Q: What does r2SCAN+rVV10 give for the band of the Si-O stretch of OH bonded to Si (mixed with the motion of the slab's own bonds; the lower in wavenumber of 2 such; 2 modes per cell) at the reacting site after the step O-SiMe3* + SiCl4 → O-SiCl3* + SiMe3Cl (earlier: SiMe3(NMe2) binds at O-H and loses NMe2 as HNMe2) on α-cristobalite SiO2(101) with 4.9 single silanols per nm² (1.6 nm² cell) (remark: such values missed their lab check in r2SCAN+rVV10; the product may have lower forms)?
A: The harmonic wavenumber (intensity-weighted mean) is 945 cm-1 and the harmonic wavenumber with D in place of H is 922 cm-1.